Computed values

[r2SCAN with hybrid band edges] amorphous Hf0.1Ge0.9O2 on a GaN substrate (remark: a learned potential made the glass): hole barrier = 2.398 eV
[hybrid DFT (HSE06)] La in place of Ti at the interface of C54-TiSi2(010) on Si(001), 1.35×10¹⁴ per cm² (remark: a lone dopant may differ; an idealized interface; the same calculation in r2SCAN failed its lab check): electron barrier = 0.35 eV, hole barrier = 0.80 eV
[r2SCAN+rVV10 with HSE06 band edges] Fdd2 Ba3P4(010) on P63/mmc LiO(10-10): valence offset (film less substrate) = 1.13 eV, conduction offset (film less substrate) = -2.16 eV
[r2SCAN+rVV10] Pt3Sn(111) on W-ended WC(0001) (tungsten carbide structure): spacing = 2.23 Å
[DFT (r2SCAN)] La on an In2AsP (001) substrate: interface energy = -3.74 J/m²
[r2SCAN with HSE06 band edges] V2C on a F-terminated diamond (110) substrate (remark: this method failed its lab check): electron barrier = 3.17 eV, hole barrier = 2.13 eV
[r2SCAN+rVV10 with HSE06 band edges] Al2O3 (100) (C2/m) on a KNbO3 (100) (Amm2) substrate: valence offset (film less substrate) = 0.22 eV, conduction offset (film less substrate) = 3.56 eV
[r2SCAN with hybrid band edges] amorphous Mg0.7Si0.3O1.3 on GaN (remark: a learned potential made the glass): hole barrier = 1.562 eV
[a dielectric-dependent hybrid+SOC] interface of β-Ga0.75Al1.25O3 with β-Ga2O3, coherently strained to (010)-oriented β-Al0.75Ga1.25O3: electron barrier from the first layer into the second = -1.324 eV, calculated first layer's gap = 6.595 eV, calculated second layer's gap = 5.204 eV
[r2SCAN with HSE06 band edges] Ba on Ga2AsSb(001) (remark: this method failed a lab check: a barrier's change between two contacts on one III–V crystal; this method failed a lab check: a barrier's change between two nitrides or other such compounds on Si or Ge): electron barrier = -0.03 eV, hole barrier = 0.44 eV
[r2SCAN with HSE06 band edges] WRh3 on an AlGaAs2 (001) substrate (remark: this method failed its lab check): electron barrier = 0.98 eV, hole barrier = 0.76 eV
[r2SCAN+rVV10 with HSE06 band edges] Mo3Ge (111) (Pm-3n) on a Pd3P2S8 (0001) (P-3m1) substrate (remark: this method failed a lab check: a barrier's change between two metals on one substrate): electron barrier = 1.43 eV, hole barrier = 1.09 eV